the reaction Al(C2H5)Cl2* → AlCl2* + C2H5* on Al/Sc-terminated Al3Sc(111) by harmonic transition-state theory on RPBE//rev-vdW-DF2 -> log10 of the forward rate constant in s⁻¹ at 200 °C 2.8, log10 of the forward rate constant in s⁻¹ at 300 °C 4.4, log10 of the forward rate constant in s⁻¹ at 400 °C 5.5, log10 of the reverse rate constant in s⁻¹ at 300 °C, per site at unit coverages 6.6, log10 of the reaction probability per gas-surface collision at 300 °C -7.0
Si-N hydrolysis in Si(NHSiH3)2F-NHSiH3 (SiN cluster model, aqueous, ethylenediamine-assisted), with 3 extra explicit water molecules and 1 M etchant, via an associative route other than the lowest route identified by ωB97M-V/C-PCM//B3LYP-D4 (remark: this method missed its lab check; ωB97M-V's Si-N barriers are far below those from measured etch rates) -> maximum Gibbs energy rise from the reactants or any minimum to a later transition state at 25 °C 48.0 kJ/mol
amorphous Al2O3 with 7.2×10¹⁴ OH/cm², reaction C3H7Cl2OSi* + H2 → C3H8Cl2OSi + H* at a full inhibitor layer of trichloro(propyl)silane (bound by Si(nPr)Cl3 + H* → SiC3H7Cl2* + HCl; 2.7 per nm²), 1.11 nm² surface unit cell by r²SCAN+rVV10 (remark: this method missed its lab check on layers' densities and losses; one patch of a glass that a learned potential made; the slab has a lower form) -> ΔE‡ (from the adsorbed state) 2.22 eV, TS energy relative to separated reactants 2.10 eV, reaction energy from the separated reactants to the adsorbed products 2.07 eV, reaction energy including product desorption, relative to the separated reactants 2.45 eV, energy of desorption of the volatile product 0.38 eV
tetragonal P42/nmc ZrO2 co-doped with Nb on 3.12% of cation sites and N on 1.56% of anion sites, fully relaxed Zr31NbO63N supercell, one special quasi-random structure by r²SCAN+rVV10 -> mean Nb charge state from Bader partitioning, positive for electron loss 2.72 e, mean Zr charge state from Bader partitioning, positive for electron loss 2.70 e, mean O charge state from Bader partitioning, positive for electron loss -1.34 e, mean N charge state from Bader partitioning, positive for electron loss -1.55 e
gas-phase dissociation HfCl2(OMe) → HfCl2 + OCH3 by B2GP-PLYP-D3(BJ)//ωB97X-D3(BJ) (remark: not checked against measurements; spin-contaminated) -> BDE at 0 K 5.37 eV
wurtzite Al0.67Sc0.33N co-doped with Ca (2.08% of cation sites) and Hf (2.08% of cation sites), fully relaxed Al30Sc16HfCaN48 supercell, one special quasi-random structure by HSE06 on r²SCAN+rVV10 geometries (remark: this method missed its lab check) -> theoretical E_gap (counting any defect levels) 4.64 eV
a-In-Zn-O (cation ratio In:Zn = 1:2), Zn atom (bonded to 4 O at 1.93 to 2.10 Å), non-defective cell, melt-quench realization 2 by r²SCAN with semicore states (remark: such values missed their lab check; a learned potential made the glass; the sign means little, as η is near 1) -> ⁶⁷Zn quadrupole coupling constant (C_Q) -18.4 MHz
monoclinic hafnia [P2_1/c], Hf-site vanadium, q = +1, defect density 1×10²⁰ cm⁻³, without phonon-carrier scattering, orientational average by r²SCAN + T-matrix and Boltzmann transport (remark: this method missed its lab check on dopants that give free carriers; the defect's scattering is probably a little low; the host's anharmonic force constants fit less well than usual) -> phonon thermal conductivity at 200 K 15.9 W m-1 K-1, phonon thermal conductivity at 400 K 8.31 W m-1 K-1, phonon thermal conductivity at 600 K 5.81 W m-1 K-1